Q: What does DFT (r2SCAN) give for an extra Ag atom in amorphous GeSe2 (charge -1, mean over cells' lowest sites) (remark: this method missed its lab check; a learned potential made the glass; the guest binds to a flaw of the glass in some cells)?
A: The d$_{NN}$ of Ag is 2.57 angstrom.

Task: estimate the DFT (r2SCAN) result for Ag substituting for Ge at the 30° Shockley partial in cubic germanium (No. 227) (Burgers vector 1/6⟨112⟩, line along ⟨110⟩, glide plane (111), core structure: glide set, with its core atoms paired along the line, one defect per 16.1 Å of line).
Answer: nearest-neighbour distance of Ag in the bulk, charge state -1 2.46 angstrom and Lowdin charge of Ag, bulk defect in charge state -1 0.73 e

Task: estimate the DFT (r2SCAN) result for an extra Ag atom in amorphous Si3N4 (charge +1, mean over cells' lowest sites) (remark: this method missed its lab check; a learned potential made the glass; the guest binds to a flaw of the glass in some cells).
Answer: d$_{NN}$ of Ag 2.24 angstrom

Task: estimate the DFT (r2SCAN) result for interstitial Ag in amorphous HfSiO$_4$ (charge 0, mean over cells' lowest sites) (remark: this method missed its lab check; a learned potential made the glass; an electronic state is unsure).
Answer: d$_{NN}$ of Ag 2.47 angstrom